Calculated properties

| crystal | symmetry | method | result |
|---|---|---|---|
| wurtzite CuH | - | the relaxation of a second structure type (r2SCAN) | change in DFT band gap on transformation to the rock-salt structure -0.74 eV; ΔV/V for the transformation to the NaCl-type structure -9.4 % |
| yttrium tantalum telluride (Y2TaTe5) | P-1 | r2SCAN+rVV10 | theoretical density 6.41 g/cm³; E_hull (compound itself excluded from the hull) 105 meV atom⁻¹; energy of cohesion 4.80 eV/atom; density of states at the Fermi level 0.44 per eV per atom |